low-density amorphous InGaZnO$_{4}$ (5.24 g/cm³), O atom (neighbours Ga at 1.89 Å (which has 4 O), In at 2.05 Å (5 O), In at 2.09 Å (6 O); 3.39 Å from the defect) at interstitial H (charge -1; as H on metal; nearest metals Ga at 1.6 Å, Zn at 2.4 Å, Zn at 2.4 Å, Zn at 2.8 Å and In at 3.0 Å)
functional: LAK ΔSCF on r²SCAN geometries
remark: not checked against measurements; a learned potential made the glass; usually not the lowest form at this charge; without the cell's charged background, about 0.2 eV higher per unit of positive charge
O 1s chemical shift in binding energy, referenced to the average of all O sites in the defect-free film: -0.51 eV